First-principles data

DFT-PBEsol run on wz-AlN:Ga,La with 4.17% Ga and 4.17% La as percentages of all cation sites, stress-free, Al44Ga2La2N48 SQS supercell, one configuration (remark: the same calculation in r2SCAN+rVV10 missed its lab check) finished: optical permittivity perpendicular to c = 4.88, optical permittivity along c = 5.06
r2SCAN+rVV10 run on (001)-oriented silicon (2×1 surface, bare apart from the active site), band of the Ge-H stretch of GeH bonded to three Si (2 modes per cell) at the reacting site before the step H* + H* → H2(g) (at neighbouring atoms of two dimers in one row (Ge-H and Ge-H)), cell area 2.4 nm² (remark: not checked against measurements; this method's intensities are noisy on Si and Ge, and weak ones by twofold or more) finished: infrared intensity (per cell, field normal to the surface) = 41 km/mol
PBE0-D3(BJ) on r2SCAN+rVV10 geometries run on vitreous SiO2, reaction Si-O + HF → Si-F + H-O of one molecule with one Si-O bond, one site chosen for a low-lying TS, d(Si–O) = 1.62 Å, ∠Si–O–Si = 128°, 4 O on the attacked Si, 2 Si on the leaving O (remark: barely checked against measurements; a learned potential made the glass; probably about 0.2 eV too low, to judge by coupled cluster on molecules; the highest of 2 saddles) finished: transition-state energy (relative to the free gas and the empty glass) = 0.59 eV, activation barrier (from the molecule's lowest state beside the bond) = 0.94 eV
harmonic transition-state theory on RPBE//rev-vdW-DF2 run on elementary step MoOI* + * → MoI* + O* on Mo3Si(110) with Si termination finished: log10 of the forward rate constant in s⁻¹ (200 °C) = 4.0, log10 of the forward rate constant in s⁻¹ (300 °C) = 5.6, log10 of the forward rate constant in s⁻¹ (400 °C) = 6.7, log10 of the backward rate constant in s⁻¹ (300 °C, per site at unit coverages) = 7.8
optB88-vdW//PBE0-D3(BJ) run on the gas-phase reaction Co(CO)3(NO) → Co(CO)3 + NO (remark: not checked against measurements) finished: reaction enthalpy at 298 K = 292.4 kJ/mol
r2SCAN+rVV10 run on wurtzite AlN doped with 16.7% In on the cation sites, (0001) thin film under +1% biaxial strain, one quasirandom Al40In8N48 supercell finished: mean Born effective charge of Al (perpendicular to c) = 2.56 e, mean Born effective charge of Al (along c) = 2.70 e, mean Born effective charge of In (perpendicular to c) = 2.65 e, mean Born effective charge of In (along c) = 2.91 e, mean Born effective charge of N (perpendicular to c) = -2.58 e, mean Born effective charge of N (along c) = -2.73 e
r2SCAN with a full core hole run on amorphous oxide with a metal composition of In:Ga:Zn = 4:1:1, O atom (neighbours In at 2.14 Å (which has 5 O), In at 2.18 Å (5 O), In at 2.22 Å (4 O), In at 2.23 Å (5 O); 2.48 Å from the defect) at an O vacancy (charge 0; the missing O was bonded to 3 In; nearest metals In at 1.5 Å, In at 1.9 Å, In at 2.9 Å, In at 3.5 Å and In at 3.7 Å), 1 eV broadening applied, energy calibrant: measured ZnO peak (remark: such values missed their lab check; a learned potential made the glass; the structure isn't a minimum in HSE06) finished: onset of the O K-edge absorption (where the cross-section reaches 0.25 Mb) = 531.42 eV, centroid of the O K-edge absorption (over 528 to 548 eV) = 538.30 eV, peak energy of the O K-edge absorption (1st of 2 peaks) = 533.2 eV, peak energy of the O K-edge absorption (2nd of 2 peaks) = 539.5 eV
HSE06 ΔSCF on r2SCAN+rVV10 geometries run on hydroxylated m-HfO2(-111) with terminal and bridging OH coverages of 2.3 and 2.3 nm⁻², C atom (in C12H14Hf; bonded to 3 C and Hf; C-C 1.41 to 1.49 Å, C-Hf 2.61 Å) of the adsorbed product of the step O-H* + O-Hf(MeCp)2(OMe)* → (O)2Hf(MeCp)2* + MeOH (earlier: Hf(MeCp)2Me(OMe) binds at O-H and loses Me as CH4), adsorption density 0.76 nm⁻² (remark: not checked against measurements; the product may have lower forms) finished: core-level C 1s binding-energy shift (relative to C bonded to 3 C and Hf in gaseous Hf(MeCp)2Me(OMe)) = 0.16 eV
HSE06 on r2SCAN geometries run on amorphous oxide with a metal composition of In:Ga:Zn = 5:1:6, H atom (neighbours Zn at 1.78 Å (which has 4 O), Zn at 1.80 Å (4 O), In at 2.09 Å (4 O); nearest O at 2.27 and 2.37 Å) with the most spin in its sphere at interstitial H (charge 0; as H on metal; nearest metals Zn at 1.8 Å, Zn at 1.8 Å, In at 2.1 Å, Zn at 2.9 Å and In at 3.5 Å) (remark: a learned potential made the glass; the structure isn't a minimum in HSE06; this form is never the stable one in HSE06) finished: net s spin on the atom (in its PAW sphere) = 0.173 electrons
ωB97M-V//ωB97X-D3(BJ) run on dissociation of an isolated SiBrI3 molecule into SiI3 and Br⁻ upon capture of a free electron (remark: not checked against measurements) finished: thermochemical threshold energy at 0 K = 0.33 eV
ωB97X-D3(BJ) run on gaseous Co(tmeda), name: (tetramethylethylenediamine)cobalt (remark: a ground state's spin is unsure) finished: Hirshfeld charge on the Co atom = -0.31 e, Hirshfeld charge on the tetramethylethylenediamine ligand = 0.31 e, Hirshfeld spin population on the Co atom = 2.82, Hirshfeld spin population on the tetramethylethylenediamine ligand = 0.18
DFT-r2SCAN run on a-InGaZnO4 (cooling rate 270 K/ps), O atom (bonded to 2 In and 1 Ga; 3.17 Å from the defect) at an O vacancy holding one H (charge +1; as H on metal; the missing O was bonded to 2 In and 1 Ga; nearest metals Ga at 1.9 Å, In at 2.3 Å, In at 2.6 Å, Zn at 2.8 Å and In at 3.1 Å) (remark: not checked against measurements; a learned potential made the glass; without the cell's charged background, about 0.2 eV higher per unit of positive charge; with the core hole its sign may differ) finished: initial-state O 1s binding-energy shift (relative to its element's mean in the defect-free film) = 0.30 eV, initial-state O 1s binding-energy shift (relative to the same atom without the defect) = 0.15 eV
LAK on r2SCAN geometries run on Sb-doped Si3Ge (P-4m2, 0.694% of Si sites substituted, 2.5×10²⁰ cm⁻³), ordered alloy, periodic array of neutral dopants, site beside 2 Si and 2 Ge, at the undoped r2SCAN lattice, site symmetry mm2, no spin-orbit coupling (remark: not checked against measurements; another form is close in energy, and other methods may prefer it; the sampled k-points may miss some valleys) finished: Fermi level above the conduction band edge = 0.227 eV
DFT-PBEsol run on rock-salt MgO with 4 Be for Mg in 16 formula units, one quasi-random cell, (111) film at 0% biaxial strain, space group P1 (remark: not checked against measurements; for one orientation of the dopants) finished: lowest zone-center optical phonon (32-atom cell, no LO-TO splitting) = 168 cm-1, highest zone-center optical phonon (32-atom cell, no LO-TO splitting) = 946 cm-1
optB88-vdW//r2SCAN+rVV10 run on bare Cu(111), reaction SiMe3(OMe) → C4H11OSi* + H* (by C-H scission; SiMe3(OMe) = methoxytrimethylsilane), 0.88 nm² cell (remark: r2SCAN+rVV10 missed its lab check on barriers) finished: activation barrier (from the adsorbed state) = 1.41 eV, transition-state energy (relative to the separated reactants) = 0.81 eV
HSE06 on r2SCAN+rVV10 geometries run on Si-doped zinc-blende GaN (12.5% of cation sites) with 4.17% compensating cation vacancies, stress-free, Ga40Si6N48 SQS supercell, one configuration (remark: not checked against measurements) finished: energy relative to the wurtzite phase = 19.5 meV per formula unit
rev-vdW-DF2 run on reaction Al(CH2CHCH2)(N(CH3)2)2* → Al(CH2CHCH2)(N(CH3)2)* + N(CH3)2* on Al/Co-terminated CoAl(110) (remark: this method puts whole depositions too far uphill; the program warned about an electronic state) finished: reaction energy (each species adsorbed separately) = 0.16 eV
r2SCAN+rVV10 run on AlN(0001) with H2O on one quarter of the topmost Al atoms and OH on all the others, band of the torsion of OH2 bonded to Al (mixed with the Al-O stretch of OH bonded to Al; bend of OH bonded to Al; one mode per cell), cell area 1.0 nm² (remark: the slab has an unscreened polarization field; noisy force constants) finished: share of the named motion in the band = 39 %
a mean-field microkinetic model on rev-vdW-DF2 (worse than guessing on published processes) run on Ru thermal ALD on Ru(0001) with Ru(TMM)(CO)3 as the precursor and HCHO as the co-reactant, doses: 10 Pa for 2 s then 100 Pa for 10 s, with 5 s purges, tmm: trimethylenemethane (remark: this model missed its lab check; the model has no sink for the precursor's carbon, so any that stays limits growth; by-products leave only because the model's crowding weakens their binding; self-limited growth, with solid C favoured) finished: net Ru growth per cycle (300 °C) = 0.73 atoms/nm²
RPBE ΔSCF on r2SCAN+rVV10 geometries run on clean TiN(100) surface, O atom (in CH3O2S; bonded to S, and to Ti of the surface; one of 2 alike) of reacted MeSO3H (split into CH3O2S (on Ti) and OH (on Ti)), adsorption density 0.86 nm⁻² (remark: its lab check passed, but had no case like this; other products may be lower) finished: core-level O 1s binding energy (from the Fermi level, calibrated to one measured line) = 532.05 eV
DFT-r2SCAN run on substitutional Cl on the Sc site at the Al3Sc(111)/Ru(0001) coincidence interface, 0.87 nm² of interface per solute atom, supercell with 3:13 surface cells, rotation angle 16.1°, in-plane strains in Ru of 2.7% and 2.7% (remark: this method missed its lab check; an idealized interface, with no sites tried inside the Ru; the conductor would break within itself first) finished: Rice-Wang change in the work of separation per solute atom (negative if embrittling) (solute on the Al3Sc fracture surface) = -2.00 eV, change in the work of separation per area (solute on the Al3Sc fracture surface) = -0.37 J/m²
r2SCAN+rVV10 run on polar orthorhombic (Pca21) Hf0.5Zr0.5O2 with Sc on 12.5% of the cation sites and Ta on 12.5% of the cation sites, zero stress, one Hf12Zr12Sc4Ta4O64 SQS supercell, coherent switching path through the t-phase finished: mean travel of the anions relative to the cations = 0.569 Å, effective charge of an anion over its travel = -1.97 e
r2SCAN-D4//ωB97X-D3(BJ) run on dissociation of OsO2Cl2 into OsO2Cl and Cl in the gas phase (remark: not checked against measurements) finished: bond dissociation energy at 0 K = 2.62 eV
ωB97M(2)//PBE0-D3(BJ) run on gas-phase reaction Co(nacnac)2 → Co(nacnac) + nacnac, nacnac: N,N'-dimethyl-2,4-pentanediiminato (remark: not checked against measurements) finished: bond dissociation enthalpy at 298 K = 411.7 kJ/mol
transition-state theory on optB88-vdW//r2SCAN+rVV10 run on W (110), bare, reaction MoF6 → MoF5* + F* at a full inhibitor layer of trimethoxy(propyl)silane (bound by Si(nPr)(OMe)3 → SiC5H13O2* + CH2O* + ½ H2; 2.0 per nm²), less one molecule per cell,, lateral cell area 1.48 nm², under 10 Pa of gas (remark: not checked against measurements; from a constrained structure, not a true saddle; other bonds change too; the reference layer relaxed to a lower form; with estimated vibrations) finished: log10 of the net rate per site in s⁻¹, ignoring competing reactions (250 °C) = 4.2, log10 of the net rate per site in s⁻¹, ignoring competing reactions (400 °C) = 4.1, log10 of the net rate per site in s⁻¹, ignoring competing reactions (550 °C) = 4.1
LAK on r2SCAN geometries run on amorphous oxide of In and Zn in the atomic ratio 1:2, O atom (neighbours Zn at 1.97 Å (which has 4 O), Zn at 2.02 Å (4 O), Zn at 2.03 Å (4 O), In at 2.10 Å (4 O); 3.08 Å from the defect) at an O vacancy (charge +1; the missing O was bonded to 1 In and 3 Zn; nearest metals Zn at 1.7 Å, In at 1.8 Å, Zn at 2.2 Å, Zn at 2.7 Å and In at 3.2 Å) (remark: not checked against measurements; a learned potential made the glass; it may ionize in a larger cell; this form is never the stable one in HSE06) finished: isotropic ¹⁷O hyperfine coupling = -68.0 MHz, principal ¹⁷O hyperfine value (smallest in size) = -54.0 MHz, principal ¹⁷O hyperfine value (middle in size) = -54.0 MHz, principal ¹⁷O hyperfine value (largest in size) = -96.0 MHz
DFT-r2SCAN run on InGaZnO4 (space group R3m) with 6.25% Sn substitution on the In sublattice (7.7×10²⁰ cm⁻³), periodically doped crystal, Ga and Zn segregated by layer, neutral dopants, cell held at the pristine r2SCAN size and shape, no spin-orbit interaction (remark: not checked against measurements) finished: band velocity relative to the undoped band's (corrected for the array's band folding, at the Fermi surface) = 0.99, spectral weight kept by the unfolded band (at the Fermi surface) = 98 %, share of the band on Sn (at the Fermi surface) = 2.7 %, share of the band on the replaced atom before doping (at the Fermi surface) = 1.8 %
rev-vdW-DF2 run on reaction cyclo[CH2CH2CH2CHCHCH]* → chd* + H* on Ru/Si-terminated CsCl-type RuSi(110), chd: 1,3-cyclohexadiene (remark: not checked against measurements) finished: reaction energy (each species adsorbed separately) = -0.03 eV
CCSD(T)//PBE0-D3(BJ) run on gas-phase reaction AlH(CH3)2 → Al(CH2)(CH3) + H2 (remark: not checked against measurements) finished: reaction enthalpy at 298 K = 267.4 kJ/mol
optB88-vdW//rev-vdW-DF2 run on SiBr2N(CH3)2 on tetragonal MoSi2(112) with Si termination (remark: the same calculation in rev-vdW-DF2 missed its lab check) finished: formation energy (against CH4(g), NH3(g), SiH4(g), HBr(g) and H2(g)) = -2.04 eV
ωB97M-V//ωB97X-D3(BJ) run on gaseous YCl2(OEt), name: dichloro(ethoxo)yttrium finished: O 2p share of the orbital emptied by vertical ionization = 62 %, H 1s share of the orbital emptied by vertical ionization = 16 %, Cl 3p share of the orbital emptied by vertical ionization = 10 %, C 2p share of the orbital emptied by vertical ionization = 8 %, root-mean-square radius of the orbital emptied by vertical ionization = 1.8 Å
r2SCAN+rVV10 run on a free-standing (111) film of 3 cation layers cut from brookite (Pbca) TiO2, indexed on a 9.2 × 5.4 × 5.1 Å cell, bare (remark: not checked against measurements; the k-mesh can miss a band edge) finished: ionisation energy (mean of both faces) = 7.60 eV, electron affinity (mean of both faces) = 4.62 eV, calculated band gap (counting any surface states) = 2.98 eV